Simulation summary

Task: estimate the LDA result for FeNiO2 [P4/mmm] (remark: doubtful: it includes the strain energy of another functional's geometry).
Answer: ΔE_mix vs. Fm-3m FeO and Fm-3m NiO 6.988 meV atom⁻¹